First-principles data

Ir₄Sb₄Se₃S (R3) / r²SCAN / atomic volume: 19.8 Å³ per atom